Simulation summary

When the reaction TaBr5* + Al* → TaBr4* + AlBr* on Al-terminated Al3Ta(110) precovered with 17.2 Al per nm² (1.4 nm² cell) is calculated with harmonic transition-state theory on RPBE//rev-vdW-DF2 (remark: the saddle has no imaginary mode on a rigid slab; may be too fast, as any rise to the separated fragments isn't counted), the log10 of the forward rate coefficient in s⁻¹ per surface site at 200 °C, for unit coverages of the reactants is 8.1, the log10 of the forward rate coefficient in s⁻¹ per surface site at 300 °C, for unit coverages of the reactants is 8.8 and the log10 of the forward rate coefficient in s⁻¹ per surface site at 400 °C, for unit coverages of the reactants is 9.3.